Simulation summary

When a C interstitial (C_i) in cubic Dy2O3 (in the growth that favours it most) is calculated with r2SCAN with HSE06 band edges, the formation energy with Fermi level at valence band top (charge +4) is -5.58 eV, the formation energy with Fermi level at valence band top (charge +2) is -1.10 eV, the formation energy with Fermi level at valence band top (charge 0) is 5.35 eV, the formation energy with Fermi level at valence band top (charge -1) is 9.03 eV and the formation energy with Fermi level at valence band top (charge -2) is 13.53 eV. When the (10-11) surface of HfNbC2 (R-3m) (ending in half a plane of Nb over C) is calculated with r2SCAN, the surface energy is 3.00 J/m2. We ran HSE06 on a random solid solution of Cu1.083Ag1.917PSe4 (No. 31) and found that its calculated band gap with spin-orbit coupling is 1.31 eV. We ran HSE06 on the (11-20) surface of PbPtF6 (R-3m) (ending in 2 F over PbPtF2, from the bulk band edges) and found that its ionization potential is 9.48 eV.